First-principles data

With PET-OMat-S (machine-learned potential), we obtain for SrMnF6 (space group R-3m) an elastic tensor component C44 of 22.59 GPa, a Poisson's ratio from the Hill-averaged bulk and shear moduli of 0.372, a longitudinal sound velocity v_l (polycrystalline) of 4.279 km/s, a v_t (polycrystal) of 1.934 km/s and a Debye temperature (elastic) of 275.3 K.

With PBEsol, we obtain for hexagonal sodium lead antimonide (NaPbSb) (space group P6_3mc) an elastic tensor component C44 of 13.70 GPa, a Poisson's ratio from the Hill-averaged bulk and shear moduli of 0.325, a longitudinal sound velocity v_l (polycrystalline) of 2.299 km/s, a v_t (polycrystal) of 1.171 km/s and a Debye temperature (elastic) of 123.5 K.

With PET-MAD-S 1.6 (machine-learned potential), we obtain for hexagonal Nb4GaC2P (space group P-6m2) an elastic tensor component C44 of 142.4 GPa, a Poisson's ratio from the Hill-averaged bulk and shear moduli of 0.261, a longitudinal sound velocity v_l (polycrystalline) of 6.753 km/s, a v_t (polycrystal) of 3.843 km/s and a Debye temperature (elastic) of 526.1 K.

With MACE-MPA-0 (machine-learned potential), we obtain for trigonal SrH2CdO2Cl2 (space group P3m1) an elastic tensor component C44 of 6.04 GPa, a Poisson's ratio from the Hill-averaged bulk and shear moduli of 0.346, a longitudinal sound velocity v_l (polycrystalline) of 3.521 km/s, a v_t (polycrystal) of 1.707 km/s and a Debye temperature (elastic) of 218.1 K.

Calculations on zircon-type ScVO4 (space group I41/amd) with PET-OMAD-S (machine-learned potential) yield an elastic tensor component C44 of 23.81 GPa, a highest phonon frequency at q = 0 for the cell used in the calculation of 912.4 cm^-1, a Poisson's ratio from the Hill-averaged bulk and shear moduli of 0.369, a longitudinal sound velocity v_l (polycrystalline) of 7.433 km/s, a v_t (polycrystal) of 3.383 km/s and a Debye temperature (elastic) of 501.4 K.

Calculations on tetragonal LiCa2NTe (space group P4/mmm) with PET-MAD-S 1.6+D3(BJ) (machine-learned potential) yield an elastic tensor component C44 of 51.25 GPa, a Poisson's ratio from the Hill-averaged bulk and shear moduli of 0.177, a longitudinal sound velocity v_l (polycrystalline) of 5.623 km/s, a v_t (polycrystal) of 3.521 km/s and a Debye temperature (elastic) of 426.6 K.

With PET-OMAD-S (machine-learned potential), we obtain for rhombohedral YAuSTe (space group R-3m) an elastic tensor component C44 of 17.63 GPa, a Poisson's ratio from the Hill-averaged bulk and shear moduli of 0.415, a longitudinal sound velocity v_l (polycrystalline) of 3.309 km/s, a v_t (polycrystal) of 1.264 km/s and a Debye temperature (elastic) of 146.8 K.

Calculations on HfGeO4 (space group I41/amd) with MACE-MPA-0+D3(BJ) (machine-learned potential) yield an elastic tensor component C44 of 77.38 GPa, a Poisson's ratio from the Hill-averaged bulk and shear moduli of 0.332, a longitudinal sound velocity v_l (polycrystalline) of 6.506 km/s, a v_t (polycrystal) of 3.265 km/s and a Debye temperature (elastic) of 480.3 K.

Calculations on Pd8Ga (space group I4/mmm) with PET-MAD-S 1.6 (machine-learned potential) yield an elastic tensor component C44 of 63.68 GPa, a Poisson's ratio from the Hill-averaged bulk and shear moduli of 0.402, a longitudinal sound velocity v_l (polycrystalline) of 4.317 km/s, a v_t (polycrystal) of 1.746 km/s and a Debye temperature (elastic) of 239.9 K.

With SevenNet-l3i5+D3(BJ) (machine-learned potential), we obtain for trigonal ordered Mg0.75Hg0.25O (space group P3m1) an elastic tensor component C44 of 21.90 GPa, a Poisson's ratio from the Hill-averaged bulk and shear moduli of 0.368, a longitudinal sound velocity v_l (polycrystalline) of 5.267 km/s, a v_t (polycrystal) of 2.410 km/s and a Debye temperature (elastic) of 340.7 K.

Calculations on tetragonal Nb-Mo-Ru compound Nb3MoRu2 (space group P4/mmm) with PBEsol yield an elastic tensor component C44 of 77.96 GPa, a Poisson's ratio from the Hill-averaged bulk and shear moduli of 0.358, a longitudinal sound velocity v_l (polycrystalline) of 5.875 km/s, a v_t (polycrystal) of 2.765 km/s and a Debye temperature (elastic) of 369.6 K.

Calculations on CaAuAs (space group P63mc) with r²SCAN (remark: doubtful) yield an elastic tensor component C44 of 24.27 GPa, a Poisson's ratio from the Hill-averaged bulk and shear moduli of 0.298, a longitudinal sound velocity v_l (polycrystalline) of 3.811 km/s, a v_t (polycrystal) of 2.045 km/s and a Debye temperature (elastic) of 241.2 K.